Computed values

Ta2TiWSi4 (Pmm2) by HISS → mean atomic volume 15 A^3/atom
LiLa2CuO2Te2 (P-4m2) by DFT (PBEsol) → static relative permittivity 18
YSi2 (I4/mmm) by HSE03 → DOS within ~0.2 eV of EF 0.300 states/eV per atom, average Fermi velocity 9.029 10⁵ m/s
Al2Si2S3O3 (P1) by DFT (r2SCAN) → calculated min. direct gap 3.332 eV